We ran DFT (r2SCAN) on Zn3HgW2O8 (P1) (+2.4% uniaxial strain along [001]) and found that its frequency of the lowest Γ-point optical mode (negative values denote imaginary frequencies) is 30.08 1/cm, its average ε∞ is 6.042 and its static refractive index n(0) averaged over directions is 2.458.